Calculated properties

ωB97X-D3(BJ) run on gas-phase ligand exchange Rh(hfac)(CO)2 + Si2H6 → RhH(CO)2 + CF3C(O)CHC(CF3)OSiH2SiH3, hfac: hexafluoroacetylacetonate finished: relative entropy ΔS of the singlet TS in step 2 of 2 at 298 K and 1 bar (separated reactants as zero) = -167.9 J/(mol K), vibrational zero-point term in H(TS) − H(separated reactants) for elementary step 2 of 2 along the singlet route = 1.9 kJ/mol